Computed values

Calculations on the (11-20) facet of calcium hafnate (R-3) (film 5.5 angstroms in thickness) with r2SCAN+D3(BJ)-ATM yield an electron affinity χ of 1.92 eV.
Calculations on the (1 0 0) facet of CdHg4Te5 (Imm2) (film 4.6 angstroms in thickness) with HSE06 yield an electron affinity χ of 3.45 eV.
Calculations on the (11-20) facet of MgZn2O3 (P-3m1) (film 9.0 angstroms in thickness) with HSE12 yield an electron affinity χ of 3.31 eV.
Measurements on SnS (Pnma) find an electron affinity of 3.65 eV (single crystal, 300 K, XPS and IPES). With HSE06, we obtain for the (0 0 1) facet of tin(II) sulfide (P2_12_12_1) (film 8.3 angstroms in thickness) an electron affinity χ of 3.51 eV.
With LDA, we obtain for the (0 1 0) facet of Cd2ZnS2Te (Cm) (film 4.1 angstroms in thickness) an electron affinity χ of 3.69 eV.
Calculations on the (1 0 0) facet of MgCd2Hg2S5 (I-4m2) (film 8.3 angstroms in thickness) with r2SCAN+D4 yield an electron affinity χ of 4.39 eV.
Calculations on the (1 1 0) facet of KAg3Te2 (C2/m) (film 4.3 angstroms in thickness) with MS-B86bl yield an electron affinity χ of 2.33 eV.
With r2SCAN, we obtain for the (0 1 0) facet of ZrTiTe3 (P2_1/m) (film 7.6 angstroms in thickness) an electron affinity χ of 4.58 eV.
Calculations on a sheet of LiO2Cl (P4_2/ncm) (layer count 2) with rev-vdW-DF2 yield an electron affinity χ of 2.50 eV.
With HSE06, we obtain for the (100) surface of InGa2N2As (Imm2) (5.2 Å film) (remark: doubtful) an electron affinity χ of 4.37 eV.
Calculations on the (1 0 0) facet of V2AgO6 (P-1) (film 13.8 angstroms in thickness) with r2SCAN (remark: doubtful) yield an electron affinity χ of 6.63 eV.
With r2SCAN+rVV10, we obtain for the (0 1 0) facet of AgNi2GaF8 (Cmmm) (film 10.1 angstroms in thickness) an electron affinity χ of 4.78 eV.
Calculations on a sheet of SiTe (Cmc21) (1 layer) with rVV10 yield an electron affinity χ of 4.29 eV.
With HSE06, we obtain for a neutral missing zirconium atom in a sheet of ZrS2Br2 (30-site supercell) an electron affinity χ of 6.26 eV.
Calculations on the (11-20) surface of RbCaCl3 (R3c) (11.3 Å film) with BEEF-vdW yield an electron affinity χ of 2.71 eV.
Calculations on the (11-20) facet of Pb4SSe2Te (R3m) (film 6.5 angstroms in thickness) with PBEsol yield an electron affinity χ of 4.05 eV.